DFT results

Task: estimate the SevenNet-l3i5 (machine-learned potential) result for Sc2Ba2Si2O [I4/mmm, No. 139].
Answer: Hill shear modulus 20.59 GPa, VRH Young's modulus 51.43 GPa, stiffness matrix element C11 77.92 GPa, stiffness matrix element C12 49.83 GPa, stiffness matrix element C13 20.34 GPa and stiffness matrix element C33 29.03 GPa

Q: What does r²SCAN give for BaO4I2 [Ccce, No. 68]?
A: The static dielectric constant is 7.7.

Task: estimate the GW (G0W0 from PBE) result for half-Heusler TiPtGe [F-43m] (+0.8% biaxial strain in the (001) plane).
Answer: calculated electronic band gap 1.21 eV

Q: What does HSE give for Rb4Cs2OTe2 [C2/m, No. 12]?
A: The calculated electronic band gap is 2.51 eV.

Q: What does GGA-PBEsol give for the Sr-Mg-Ag compound SrMg3Ag2 [P6/mmm, No. 191]?
A: The bulk resistivity at room temperature is 10.7 uOhm cm.

Task: estimate the rev-vdW-DF2 result for lanthanum tungsten nitride [Pmc21, No. 26].
Answer: hole effective mass (harmonic mean over directions) 0.821 m_0

Task: estimate the MS2 result for the Ta-Ru-Al compound Ta2Ru3Al [P4/mmm, No. 123].
Answer: E_f -0.56 eV per atom

Q: What does rSCAN give for the lanthanum scandium antimonide LaScSb [P4/nmm, No. 129]?
A: The N(E) within ~0.4 eV of EF is 1.073 states/eV per atom.